Calculated properties

a-HfO$_2$ (6.7 OH/nm²), surface Hf atom (bonded to 6 O, and to F of the adsorbate; 3.1 Å below the adsorbate-free surface's top heavy atom) beside reacted CF2 (turned into CHF2 (with H from the slab, on Hf and O)), coverage 0.84 per nm²
functional: r2SCAN ΔSCF on r2SCAN+rVV10 geometries
remark: its lab check passed, but had no case like this; one small patch, and a learned potential made the glass; other products may be lower; less sure for a transition metal in a compound
core-level Hf 4f7/2 binding-energy shift (relative to the substrate's own line): 0.62 eV
initial-state part of the Hf 4f7/2 shift (relative to the substrate's own line): 0.49 eV
final-state (screening) part of the Hf 4f7/2 shift (relative to the substrate's own line): 0.13 eV